Formula; Functional; Remark; Dens. [g/cm^3]
a-Si10.7Sn10.7In9.6Zn5.9O63.1; r2SCAN+rVV10; a learned potential made the glass; 5.32